First-principles data

Calculations on the reaction TiCl4 → TiCl3* + Cl* (dissociative adsorption) on clean (0001) surface of Ti (1.19 nm² simulation cell) with r²SCAN+rVV10 (remark: not checked against measurements; other bonds change too; r2SCAN+rVV10's magnetism here may be an artefact) yield a reaction energy ΔE, separated reactants → product of -5.59 eV.
With r²SCAN on r²SCAN+rVV10 geometries, we obtain for the reaction Si-O + HBr → Si-Br + H-O of one molecule with one Si-O bond in amorphous SiOCN network in which 11% of the atoms are hydrogen (simulation cell Si40O40N18C10H14) (r(Si–O) = 1.67 Å, θ(Si–O–Si) = 153°, one bond selected for low E_product, attacked Si CN = 3 (O) + 1 (C), leaving O CN = 2 (Si)) (remark: the same calculation in r2SCAN+rVV10 missed its lab check on reaction energies; the glass is a bond-switching model) a reaction energy relative to the gas-phase molecule and the pristine glass (negative = exothermic) of -0.05 eV.
With optB88-vdW//rev-vdW-DF2, we obtain for the surface reaction MoCl4* + SiCl3* ⟶ MoCl3* + SiCl4* on the Si-terminated Mo5Si3(110) slab (remark: this method puts whole depositions too far uphill; a bond is so stretched that an adsorbate may be little more than its pieces) a reaction energy for separately adsorbed reactants and products of 0.16 eV.
With r²SCAN+rVV10, we obtain for the reaction Ge-S + HBr → Ge-Br + H-S of one molecule with one Ge-S bond in GeS2 in non-crystalline form (attack on the Ge of an GeS2 unit at one 2.35 Å bond chosen for a low saddle point, leaving S shared by 2 Ge with a bridging angle of 83°) (remark: this method missed its lab check on reaction energies; a learned potential made the glass) a reaction energy relative to the gas-phase molecule and the pristine glass (negative = exothermic) of -0.89 eV.
With rev-vdW-DF2, we obtain for the CH3OH* → CH2OH* + H* elementary reaction on Si-terminated ZrSi2 ((021) facet, axes c < a < b) (remark: not checked against measurements) a reaction energy for separately adsorbed reactants and products of -0.69 eV.
With RPBE//r²SCAN+rVV10, we obtain for the reaction O-H* + O-Ti(C5H5)(NMe2)2* → (O)2Ti(C5H5)(NMe2)* + HNMe2 (later ligand exchange; following O-H* + TiCp(NMe2)3 → O-Ti(C5H5)(NMe2)2* + HNMe2; the grafted Ti is bonded to one O of the surface) on non-crystalline SiO2 bearing 4.1 surface OH groups per nm² (computational cell spanning 1.45 nm^2) (remark: not checked against measurements; one patch of a glass that a learned potential made) a reaction energy to the separated products of -0.65 eV, a reaction energy at the most stable site found, to the separated products of -0.67 eV, a reaction energy with the products still adsorbed of -0.16 eV and an energy cost of releasing the product molecule from the surface into the gas phase of -0.50 eV.
Calculations on the reaction CHCHCHCCH* → CHCCH* + C2H2* on Co/Si-terminated CoSi2(110) with r²SCAN+rVV10//rev-vdW-DF2 (remark: not checked against measurements) yield a reaction energy for separately adsorbed reactants and products of 0.72 eV.
With rev-vdW-DF2, we obtain for the reaction Zr(Cp)* → Zr* + (Cp)* on Al-terminated D023-ZrAl3(110) (remark: this method puts whole depositions too far uphill) a reaction energy for separately adsorbed reactants and products of 1.97 eV.
With RPBE//rev-vdW-DF2, we obtain for AlHI2(ads) → AlHI(ads) + I(ads) on Al/Cu-terminated η2-CuAl(001) in the b < c < a axis setting (remark: this method puts whole depositions too far uphill) a reaction energy for separately adsorbed reactants and products of -0.02 eV.
With r²SCAN on r²SCAN+rVV10 geometries, we obtain for the reaction Si-H + CH3OH → Si-OCH3 + H2 of one molecule with one Si-H bond in non-crystalline SiC hydrogenated to 42 at.% H (cell formula Si40C44H60) (average of 3 typical bonds) (remark: the same calculation in r2SCAN+rVV10 missed its lab check on reaction energies; the glass is a bond-switching model) an overall reaction energy from the separated molecule and glass to the reacted glass and gaseous by-product (negative if exothermic) of 0.27 eV.
With RPBE//rev-vdW-DF2, we obtain for the reaction Ni(tmeda)Cl* + Al(C2H5)3Cl* → Ni(tmeda)(C2H5)Cl* + Al(C2H5)2Cl* on Al-terminated NiAl(100) (tmeda: tetramethylethylenediamine) (remark: this method puts whole depositions too far uphill; a bond is so stretched that an adsorbate may be little more than its pieces; a pose with a barely broken bond is lower) a reaction energy for separately adsorbed reactants and products of 1.64 eV.
With optB88-vdW//rev-vdW-DF2, we obtain for the reaction AlCpCl2* → AlCpCl* + Cl* on Al/Cu-terminated θ-CuAl2(101) (remark: this method puts whole depositions too far uphill) a reaction energy for separately adsorbed reactants and products of 0.07 eV.
With RPBE//r²SCAN+rVV10, we obtain for the reaction Br* + H* → HBr(g) (recombinative desorption) at two neighbouring rebonded atoms at a step's foot (Ge-Br and Ge-H) on otherwise H-passivated Si(001)-2×1 surface with rebonded SB steps (4.73 nm² simulation cell) (remark: not checked against measurements; a state with two lone dangling bonds may have a lower, spin-polarized form) a ΔE_rxn (separated products) of 2.06 eV.
With RPBE//rev-vdW-DF2, we obtain for Si2H6(ads) → 2 SiH3(ads) on Mo3Si(110) (Si-terminated) with a preadsorbed Si coverage of 8.9 nm⁻² (periodic surface cell of 1.35 square nanometres) (remark: not checked against measurements) a reaction energy for separately adsorbed reactants and products of -1.17 eV.
With r²SCAN+rVV10, we obtain for the etch step F2(g) → F (on the site's neighbour Si) + F (on the site's own Si), with the surface's Si-Si (the named bond) parted (the first reaction of F2 near the Si-Si chain bond of (*Si)(*SiH)2SiH) on Si(110), with one H on each top Si atom (1.25 nm² cell) (remark: not checked against measurements) a ΔE (separated reactants → product) of -6.88 eV.
With rev-vdW-DF2, we obtain for the reaction Hf(NH2)F2* → HfF2* + NH2* on Hf/N-terminated HfN(100) (remark: this method puts whole depositions too far uphill) a reaction energy for separately adsorbed reactants and products of 0.56 eV.
Calculations on CO2(ads) → CO(ads) + O(ads) on Al-terminated RuAl(100) at a CO precoverage of 11.2 nm⁻² (periodic surface cell of 1.07 square nanometres) with r²SCAN+rVV10//rev-vdW-DF2 (remark: not checked against measurements; an adsorbed state may be short-lived; the layer rearranges into a higher form than its reference, and a lower one may exist) yield a reaction energy for separately adsorbed reactants and products of 0.70 eV.
Calculations on the reaction Zn-O + NH3 → Zn-NH2 + H-O of one molecule with one Zn-O bond in InGaZnO4 in non-crystalline form (at one 1.95 Å bond picked for a low transition state and for a low product, with the attacked Zn bonded to 4 O, and the leaving O to 2 Zn, 1 Ga and 1 In at angles of 90°, 104° and 157° to the bond) with r²SCAN+rVV10 (remark: this method missed its lab check on reaction energies; a learned potential made the glass; other bonds change too; the search is unsure in glasses with a metal; the attacked bond doesn't fully break) yield a reaction energy relative to the gas-phase molecule and the pristine glass (negative = exothermic) of -0.43 eV.
Calculations on *CCHCHCHCHC → *CCHCHCHCC + *H on Ir(111) predosed with nitrogen to 3.9 atoms nm⁻² (periodic surface cell of 1.03 square nanometres) with rev-vdW-DF2 (remark: not checked against measurements; the layer rearranges into a higher form than its reference, and a lower one may exist) yield a reaction energy for separately adsorbed reactants and products of 0.49 eV.
Calculations on the reaction SiCl3* → SiCl2* + Cl* (decomposition of an adsorbed fragment; the group's Cl moves to a surface Ge atom that is two bonds from its site, and its Si atom bonds to a surface Ge atom that is two bonds from its site) at the two atoms of one dimer (Ge-SiCl3 and Ge-Cl) on clean Ge(001)-(2×1) apart from the reaction site (2.56 nm² simulation cell) with RPBE//r²SCAN+rVV10 (remark: not checked against measurements) yield a reaction energy into the product at the optimal site identified of 0.16 eV.
With optB88-vdW//rev-vdW-DF2, we obtain for the surface reaction Si(CH3)3(OC(CH3)(CHC(CH3)(O)))(ads) → acac(ads) + Si(CH3)3(ads) on Cu(111) (acac: acetylacetonate) (remark: not checked against measurements) a reaction energy for separately adsorbed reactants and products of 0.63 eV.
With r²SCAN+rVV10//rev-vdW-DF2, we obtain for the reaction CH3OH* → CH3O* + H* on Rh(211) precovered with 1.7 (Cp) per nm² (1.78 nm² cell) (remark: not checked against measurements; the search may have missed a lower arrangement of the layer; the slab's lower magnetic state isn't used) a reaction energy for separately adsorbed reactants and products of -0.71 eV.
With optB88-vdW//rev-vdW-DF2, we obtain for the step HI* → H* + I* on the Si-terminated TaSi2(10-12) surface with an I precoverage of 6.5 nm⁻² (periodic surface cell of 1.53 square nanometres) (remark: not checked against measurements; the surface itself rearranges; an adsorbed state may be short-lived; the search may have missed a lower arrangement of the layer) a reaction energy for separately adsorbed reactants and products of 0.13 eV.
Calculations on the etch step *Ti + *OH + HF(g) → *Ti-F + H2O(g) (HF turning OH into H2O, with its F going to Ti) on hydroxylated tetragonal SrTiO3(001), SrO-ended, with 3.3 OH that bridge two Sr and 3.3 lattice OH per nm² (1.21 nm² cell) with rev-vdW-DF2//r²SCAN+rVV10 (remark: not checked against measurements; the surface is metastable, as it has a lower form) yield an energy of the separated products relative to the separated reactants of -0.30 eV.